Computed values

zinc-blende GaAs (F-43m), P on Ga's site, neutral, 1e20 defects/cm³ by r2SCAN + T-matrix and Boltzmann transport (remark: this method missed its lab check) -> phonon thermal conductivity at 300 K with mean free paths limited to 20 nm by boundary scattering 5.11 W/(m·K), phonon thermal conductivity at 300 K with mean free paths limited to 100 nm by boundary scattering 8.72 W/(m·K), phonon thermal conductivity at 300 K with mean free paths limited to 1000 nm by boundary scattering 12.0 W/(m·K)